DFT results

r2SCAN predicts that the Ca-Rh-Zn compound Ca3Rh2Zn9 (space group Immm) has a C44 of 18.9 GPa, a C55 of 41.8 GPa and a C66 of 46.6 GPa.
r2SCAN predicts that Mn2ZnGe (space group P4/mmm) has a C11 of 183 GPa, a C12 of 53.4 GPa, a C13 of 59.7 GPa, a C33 of 158 GPa, a C44 of 76.6 GPa and a C66 of 63.5 GPa.
r2SCAN predicts that the lanthanum tantalum germanide LaTa2Ge2 (space group I4/mmm) has a C11 of 171 GPa, a C12 of 142 GPa, a C13 of 73.5 GPa, a C33 of 213 GPa, a C44 of 96.9 GPa and a C66 of 106 GPa.
r2SCAN predicts that the Ba-Ni-Au compound Ba8NiAu3 (space group C222) has a C44 of 6.8 GPa, a C55 of 9.3 GPa and a C66 of 6.8 GPa.
r2SCAN+rVV10 gives SrS2O6 (space group R3) a C11 of 31.6 GPa, a C12 of 21.3 GPa, a C13 of -1.5 GPa, a C33 of 14.9 GPa, a C44 of 2.2 GPa and a C14 of -1.2 GPa.
r2SCAN gives the magnesium mercury sulfide MgHgS2 (space group Cm) a C44 of 23.2 GPa, a C55 of 18.7 GPa, a C66 of 13.1 GPa, a C15 of 2.7 GPa, a C25 of 6.5 GPa and a C35 of -9.5 GPa.
r2SCAN predicts that NiCuAl2 (space group P4/mmm) has a C11 of 211 GPa, a C12 of 131 GPa, a C13 of 131 GPa, a C33 of 202 GPa, a C44 of 126 GPa and a C66 of 125 GPa.
r2SCAN gives La4Pd2Ga5 (space group P2/m) a C46 of -3.4 GPa.
r2SCAN gives Bi2CuSe4O12 (space group P2_1/c) a C11 of 71.5 GPa, a C12 of 22.2 GPa, a C13 of 31.9 GPa, a C22 of 55.7 GPa, a C23 of 26.9 GPa and a C33 of 40.2 GPa.
r2SCAN gives the Y-Fe-Sn compound YFeSn2 (space group P-1) a C45 of -2.7 GPa, a C46 of -0.8 GPa and a C56 of 0.2 GPa.
r2SCAN predicts that the Sr-Ag-In compound Sr2Ag2In (space group C2/c) has a C11 of 60.1 GPa, a C12 of 25.4 GPa, a C13 of 34.2 GPa, a C22 of 61.5 GPa, a C23 of 29.9 GPa and a C33 of 61.6 GPa.
r2SCAN+rVV10 predicts that C15H13N3 (space group P-1) has a C11 of 14.1 GPa, a C12 of 7.5 GPa, a C13 of 6.6 GPa, a C22 of 16.0 GPa, a C23 of 10.3 GPa and a C33 of 18.4 GPa.